neutral hydrolysis of the Si–O bond in the Sn silicate model cluster SiF$_3$-OSn(OH)$_3$ in water, +3 explicit H2O, pure H2O, associative by r2SCAN-D4/SMD//B3LYP-D4 (remark: this method missed its lab check; no saddle was found, so a constrained structure stands in for it; includes the metal's uptake of water; the metal may hold too few waters; forms with a further bridge, which can be much lower, were left out) → relative Gibbs energy of TS4 (Si-O bond breaking, 25 °C, separated reactants set to zero) -32.1 kJ/mol